{"formula": "La2CuGaSe5", "sg": "Cmc2_1", "case": "nitrogen dopant on a selenium site (NSe), site 4a at 0 0.29 0.03", "xc": "DD-RSH-CAM", "remark": "further charges may be stable", "(0/−) thermodynamic transition level above the valence band edge [eV]": 0.81, "(0/−) thermodynamic transition level below the conduction band edge [eV]": 0.79}
{"formula": "LaGaOS2", "sg": "Pbcm", "case": "lanthanum vacancy (VLa)", "xc": "DD-RSH-CAM", "(−/3−) thermodynamic transition level above the valence band edge [eV]": 1.40, "(−/3−) thermodynamic transition level below the conduction band edge [eV]": 2.02}
{"formula": "MgNb2S4", "sg": "Pnnm", "case": "(100) surface, ending in 2 S over MgNb2", "xc": "DFT (r2SCAN)", "outward relaxation of surface S atoms relative to the slab center [angstrom]": 0.05}
{"formula": "prilocaine", "sg": "P-1", "case": "hydrogen vacancy (VH), site 2i at 0.09 0.23 0.51", "xc": "DD-RSH-CAM", "(+/0) thermodynamic transition level above the valence band edge [eV]": 1.73, "(+/0) thermodynamic transition level below the conduction band edge [eV]": 5.51, "(0/−) thermodynamic transition level above the valence band edge [eV]": 5.16, "(0/−) thermodynamic transition level below the conduction band edge [eV]": 2.07}
{"formula": "calcium zirconate (10-14)", "sg": "R-3", "case": "terminated by O over 2 O, from the bulk band edges", "xc": "hybrid DFT (HSE06)", "ionization potential (IP) [eV]": 7.58}
{"formula": "(NH4)3Ga2(PO4)3 (20-1)", "sg": "C2/c", "case": "terminated by O over O, O and 3 H", "xc": "DFT (r2SCAN)", "γ_surf [J/m^2]": 0.33}
{"formula": "matlockite-type strontium fluorochloride", "case": "interstitial fluorine (F_i), in the growth that favours it most", "xc": "r2SCAN with HSE06 band edges", "remark": "further charges may be stable", "midgap formation energy [eV]": 1.35}
{"formula": "LiGeBO4", "sg": "I-4", "case": "F on O's site", "xc": "hybrid DFT (HSE06)", "remark": "further charges may be stable", "(+/−) thermodynamic transition level above the valence band edge [eV]": 4.80, "(+/−) thermodynamic transition level below the conduction band edge [eV]": 1.99}
{"formula": "lanthanum oxyorthosilicate", "sg": "P2_1/c", "case": "small hole polaron", "xc": "DFT (r2SCAN)", "self-trapping energy [eV]": 0.65, "level position above the VBM [eV]": 1.66, "lattice distortion energy [eV]": 1.01, "hopping barrier [eV]": 0.09}
{"formula": "In2AlAs3", "sg": "I-4m2", "case": "tin dopant on an indium site (SnIn)", "xc": "DD-RSH-CAM", "(+/0) thermodynamic transition level above the valence band edge [eV]": 1.25, "(+/0) thermodynamic transition level below the conduction band edge [eV]": 0.00}
{"formula": "SrZnPF", "sg": "P4/nmm", "case": "neutral strontium vacancy (VSr), Sr-rich", "xc": "DFT (r2SCAN)", "formation energy of the unrelaxed defect [eV]": 6.45, "total moment difference (final − initial) [Bohr magnetons]": 0.0}
{"formula": "α-triphosphorus pentanitride (100)", "sg": "C2/c", "case": "terminated by N over PN, from the bulk band edges", "xc": "hybrid DFT (HSE06)", "electron affinity [eV]": 2.30}
{"formula": "Ba3Sb2S7", "sg": "C2/c", "case": "chlorine dopant on a sulfur site (ClS), site 8f at 0.25 0.1 0.63, in the growth that favours it most", "xc": "r2SCAN+rVV10 with HSE06 band edges", "remark": "further charges may be stable", "defect formation energy of the +1 charge state for E_F at the valence band edge [eV]": -0.18, "defect formation energy of the 0 charge state for E_F at the valence band edge [eV]": 1.28, "defect formation energy of the -1 charge state for E_F at the valence band edge [eV]": 2.03}
{"formula": "TaIrSi (100)", "sg": "Pnma", "case": "terminated by a half-occupied layer of Ta over Ta and, on the other side, terminated by a half-occupied layer of Ta over Ir", "xc": "DFT (r2SCAN)", "average surface energy [J/m^2]": 3.16, "average tensile surface stress (τ_11 + τ_22)/2 [N/m]": -0.2}
{"formula": "ScAgAu3 (11-2)", "sg": "Cm", "case": "terminated by ScAgAu3 over ScAgAu3", "xc": "DFT (r2SCAN)", "average surface energy [J/m^2]": 1.19, "average tensile surface stress (τ_11 + τ_22)/2 [N/m]": 2.2}
{"formula": "SrY2S4", "sg": "Cmcm", "case": "nitrogen dopant on a sulfur site (NS), site 8f at 0 0.27 0.61", "xc": "r2SCAN+rVV10 with HSE06 band edges", "remark": "further charges may be stable", "300 K emission peak width (FWHM) for capture of a CBM electron by the 0 charge state [eV]": 0.44}
{"formula": "Y3AgO6 (01-1)", "sg": "P-1", "case": "terminated by a half-occupied layer of AgO2 over Y", "xc": "DFT (r2SCAN)", "outward relaxation of surface Ag atoms relative to the slab center [angstrom]": -0.36}
{"formula": "CuBSe2", "sg": "Pna2_1", "case": "selenium-on-boron antisite defect (SeB)", "xc": "r2SCAN with HSE06 band edges", "zero-phonon energy for electron capture at a centre of charge 0 [eV]": 1.76, "Franck-Condon shift d_FC for capture of an electron by a center of charge 0 [eV]": 0.26, "mean phonon energy of the q → q − 1 electron-capture transition with q = 0 [meV]": 36, "classical energy barrier to non-radiative electron capture by the defect in charge state 0 [eV]": 2.16, "emission peak energy for radiative electron capture in charge state 0 [eV]": 1.50, "300 K emission peak width (FWHM) for capture of a CBM electron by the 0 charge state [eV]": 0.29}
{"formula": "As5Te7I (10-1)", "sg": "Cm", "case": "terminated by Te over Te and Te and, on the other side, terminated by I over Te", "xc": "r2SCAN+rVV10", "average surface energy [J/m^2]": 0.19, "average tensile surface stress (τ_11 + τ_22)/2 [N/m]": 0.2}
{"formula": "tetragonal indium sulfide (110)", "case": "terminated by a half-occupied layer of In3S6 over In", "xc": "DFT (r2SCAN)", "γ_surf [J/m^2]": 0.38}
{"formula": "In0.367Ga0.633N", "sg": "P6_3mc", "case": "configurationally random alloy", "xc": "hybrid DFT (HSE06)", "calculated energy gap [eV]": 1.98}
{"formula": "MgH4C4O6 (111)", "sg": "C2/c", "case": "terminated by a half-occupied layer of H over O, from the bulk band edges", "xc": "hybrid DFT (HSE06)", "ionization potential (IP) [eV]": 8.41}
{"formula": "orthorhombic barium titanate", "case": "interstitial titanium (Ti_i)", "xc": "r2SCAN with HSE06 band edges", "remark": "further charges may be stable; By its imaginary polar vibration the perfect crystal would distort at 0 K, and these numbers are for the undistorted form", "ZPL (h⁺ capture at q = +3) [eV]": 2.37, "lattice reorganization energy λ (h⁺ capture, initial q = +3) [eV]": 0.69, "vertical emission energy for radiative hole capture by the +3 state [eV]": 1.67, "emission linewidth at 300 K for hole capture by the +3 charge state [eV]": 0.56}
{"formula": "KBi2CuS4", "sg": "Cmc2_1", "case": "terbium dopant on a bismuth site (TbBi), site 4a at 0 0.35 0.21", "xc": "r2SCAN with HSE06 band edges", "remark": "4f levels left out", "(+/0) thermodynamic transition level above the valence band edge [eV]": 0.09, "(+/0) thermodynamic transition level below the conduction band edge [eV]": 1.41}